Calculated properties

Task: estimate the DFT (PBEsol) result for ordered Hf₀.₅Zr₀.₅S₂ (P1, #1) (remark: doubtful: it includes the strain energy of another functional's geometry).
Answer: energy relative to the C2/m order with 33% unlike pairs 0.171 meV/atom